Formula  Space group  Theory  Result
1-micrometre layer of In4AsP3 containing 1 × 10¹⁵ dopant atoms per cubic centimetre  -  VASP (PBE)  breakdown voltage 24.9 V; log10(J_tunnel) at V_BR 4.06 A/cm²; threshold energy for electron-initiated impact ionization 2.70 eV; electron drift speed at breakdown 0.612 10⁷ cm/s; electric field for a hole ionisation coefficient of 10⁴ cm⁻¹ 0.256 MV/cm
Sr2Ir5B4  Fmmm  DFT-r2SCAN  average volume per atom 14.4 Å³ per atom
KAlS2  I4/mcm  DFT-r2SCAN  average volume per atom 23.0 Å³ per atom
InSI  P2_1/c  r²SCAN+rVV10  formation energy from the elements -0.68 eV atom⁻¹